formula & space group & system & functional & remark & result \\
\hline
HfTa2Pt2S10 (hafnium tantalum platinum sulfide) & P-1 & Pt_i× defect, 30-atom cell, chemical potentials of the pure elements & HSE06+D3(BJ) & doubtful: it includes the strain energy of another functional's geometry & defect formation energy 0.5 eV \\
Nb3ZrC2N2 & P4/mmm & Hf_Zr defect, 1-in-4 replacement & DFT-PBEsol & - & density of states within about 0.4 eV of the Fermi energy 0.384 states/eV per atom \\
Cd3Zn3SSe5 & P1 & neutral S interstitial, 24-atom cell, from the pure elements & WC & doubtful: it includes the strain energy of another functional's geometry & defect formation energy 1.4 eV \\
La-Rh-Ag-In compound La3RhAg2In3 & P31m & Sn_In defect, 1-in-9 replacement & WC & doubtful: it includes the strain energy of another functional's geometry & substitutional energy -0.5 eV \\
B2 NiMn & Pm-3m & W substituting for Mn, 3.7% W & DFT (r2SCAN) & - & density of states within about 0.4 eV of the Fermi energy 0.551 states/eV per atom; spin polarisation in the vicinity of the Fermi level -41.25 %; total magnetization of the cell 124.9 μ_B; largest on-site spin moment 3.870 μ_B \\
Ta6WC7 (tantalum tungsten carbide) & C2/m & - & DFT (r2SCAN) & - & cell length a 9.952 Å; unit-cell edge length b 4.441 Å; unit cell dimension c 7.039 Å \\
Ag2Cr2SbS6 & C2/m & (010)-oriented surface, d_slab = 16.1 Å & DFT-PBEsol & - & electron affinity 4.7 eV \\
Nb5TaAs2P4 & P1 & As_Nb× defect (site 3 of 5), 48-atom simulation cell & hybrid DFT (HSE06) & - & calculated occupied-unoccupied gap 0.000 eV \\